First-principles data

Ca3ScAlSiS8 [P21/m], (001) surface; r²SCAN; specific surface energy: 0.66 J/m^2
(10-11) Al16Sb19 surface [R3, #146]; r²SCAN+rVV10 (remark: perhaps lowered by a distortion); specific surface energy: 0.82 J/m^2
(100) Al2AsP surface [P-4m2, #115]; r²SCAN; specific surface energy: 0.94 J/m^2
(010) AlMg2CuS4 surface [Pmn2_1, #31]; r²SCAN; specific surface energy: 0.61 J/m^2
corundum-type V2O3 [R-3c], (0001) surface; r²SCAN; specific surface energy: 1.57 J/m^2
eta-AuSn4 [Ccce], (110) surface; r²SCAN (remark: perhaps lowered by a distortion); specific surface energy: 0.42 J/m^2
(011) AlGaNaAsTe2 surface [Pmm2, #25]; r²SCAN+rVV10; specific surface energy: 0.54 J/m^2
Mg6GeO8 [Fm-3m], (210) surface; r²SCAN; specific surface energy: 1.73 J/m^2
(001) R-Nb2O5 surface; r²SCAN; specific surface energy: 0.62 J/m^2
TaW2Mo2 [I4/mmm], (105) surface; r²SCAN; specific surface energy: 3.26 J/m^2
(11-20) Ge2SeS surface [R3m, #160]; r²SCAN+rVV10; specific surface energy: 0.43 J/m^2
(31-1) Nb2Sn2O7 surface [C2/c, #15]; r²SCAN+rVV10; specific surface energy: 0.76 J/m^2
LiCr4N5 [C2/m], (101) surface; r²SCAN; specific surface energy: 1.22 J/m^2
Zr3GeO8 [I-42m], (001) surface; r²SCAN; specific surface energy: 1.34 J/m^2
(001) AlMgTe2I surface [I-42d, #122]; r²SCAN+rVV10 (remark: may be polar); specific surface energy: 0.89 J/m^2
ZrAl2 [Cmmm], (311) surface; r²SCAN; specific surface energy: 1.65 J/m^2